Calculated properties

With optB86b-vdW, we obtain for an AbA CaC AbA BcB AbA BcB-stacked 6-layer MoS$_2$ (site order: bottom to top, uppercase = anion) (remark: not checked against measurements) a valence band maximum with respect to the top-surface vacuum level of -5.526 eV and a CBM energy referenced to the top-surface vacuum level of -4.587 eV.
With HSE06 on r²SCAN+rVV10 geometries, we obtain for a 6-layer stack of BN in Ab Bc Ab Bc Ca Ab stacking (site order: bottom to top, uppercase = anion) (remark: not checked against measurements) an E$_v$(K) vs. top-surface vacuum level of -6.278 eV, a layer 1 contribution to the VBM (layers counted from the bottom) of 98 %, a layer 2 contribution to the VBM (layers counted from the bottom) of 0.00 %, a layer 3 contribution to the VBM (layers counted from the bottom) of 2 %, a layer 4 contribution to the VBM (layers counted from the bottom) of 0.00 % and a layer 5 contribution to the VBM (layers counted from the bottom) of 0.00 %.
With optB86b-vdW, we obtain for HfSSe (S-Hf-Se upward) on SnS$_2$, AbC BaC stacked heterobilayer (stacking written from the bottom layer up, anion sites capitalized, lattice mismatch fully accommodated by strain) (remark: not checked against measurements) a valence band maximum with respect to the top-surface vacuum level of -5.876 eV and a CBM energy referenced to the top-surface vacuum level of -5.396 eV.
Calculations on a bilayer of H-WSeTe (Se-W-Te from the bottom) on H-WSeTe (Te-W-Se from the bottom) in AbA BaB stacking (site order: bottom to top, uppercase = anion) with rev-vdW-DF2 with spin-orbit coupling (remark: not checked against measurements) yield a vacuum-aligned VBM at Γ (upper-side vacuum) of -4.319 eV, a layer 1 contribution to the VBM (layers counted from the bottom) of 50 %, a layer 2 contribution to the VBM (layers counted from the bottom) of 50 %, a CB edge position (0.58 of the way from the zone centre to K) vs. top vacuum level of -3.547 eV, a CBM weight on layer 1 from the bottom of 50 % and a CBM weight on layer 2 from the bottom of 50 %.